Calculated properties

formula; symmetry; system; functional; remark; result
LiCuMnO4; Imma, No. 74; (110) slab; RPBE; -; RPBE ΔE_ads(*H) -1.55 eV
ScMoB4; P6/mmm; (10-12) surface, slab: large; RPBE; -; "RPBE ΔE_ads(*H) -0.89 eV; RPBE ΔE_ads(*S) -2.11 eV; hydrogen adsorption energy minus sulfur adsorption energy calculated with the RPBE functional 1.22 eV"
Sc4AsTe3; P63/mmc, No. 194; (10-10) slab; RPBE; -; "RPBE ΔE_ads(*H) -0.59 eV; RPBE ΔE_ads(*N) -1.22 eV; hydrogen adsorption energy minus nitrogen adsorption energy calculated with the RPBE functional 0.64 eV"
Ta3W4; I4/mmm, No. 139; -; RPBE; -; "RPBE ΔE_ads(*H) -0.79 eV; E_ads(H) − E_ads(OH) (RPBE) 0.59 eV"
Hf6CO2; P-31m, No. 162; (11-21) slab, slab: large; RPBE; -; RPBE ΔE_ads(*H) -1.06 eV
TaNiGe; Pnma, No. 62; (210) slab, slab: large; RPBE; -; "RPBE ΔE_ads(*H) -0.61 eV; RPBE ΔE_ads(*N) -0.73 eV; hydrogen adsorption energy minus nitrogen adsorption energy calculated with the RPBE functional 0.11 eV"
Mn3Pd7; Cmmm, No. 65; (511) slab; RPBE; -; RPBE ΔE_ads(*H) -0.26 eV
Pd5S8; F-43m; (100) surface; RPBE; -; "RPBE ΔE_ads(*H) -0.146 eV; RPBE-calculated adsorption energy E_ads for CO -0.30 eV; E_ads(H) − E_ads(CO) (RPBE) 0.16 eV"
Ca2AuGa5; Cmcm, No. 63; -; RPBE; −0.12 eV on another face; RPBE ΔE_ads(*H) 0.20 eV
SmMgPt; P-62m, No. 189; -; RPBE; -; "RPBE ΔE_ads(*H) -0.66 eV; E_ads(H) − E_ads(NH2) (RPBE) 0.50 eV"
Ho2Cu2Zn; P4/mbm, No. 127; (001) slab, slab: large; RPBE; -; RPBE ΔE_ads(*H) -0.838 eV
Na4WO5; P-1; (1-11) surface; RPBE; relaxed again to a volume 11% larger than its try's; RPBE ΔE_ads(*H) 0.68 eV
BaCu2Sb2; I4/mmm, No. 139; -; RPBE; -; "RPBE ΔE_ads(*H) 0.00 eV; RPBE-calculated adsorption energy E_ads for OH -0.30 eV; E_ads(H) − E_ads(OH) (RPBE) 0.30 eV"
Mg10Zn3Ga3; P-62m, No. 189; (10-12) slab; RPBE; -; RPBE ΔE_ads(*H) -0.05 eV
Ni2Al3; I4/mmm; (110) surface; RPBE; -; RPBE ΔE_ads(*H) -0.22 eV
WMnP2; P21/m; (10-1) surface, slab: large; RPBE; -; "RPBE ΔE_ads(*H) -0.79 eV; RPBE ΔE_ads(*Cl) -1.57 eV; hydrogen adsorption energy minus chlorine adsorption energy calculated with the RPBE functional 0.78 eV"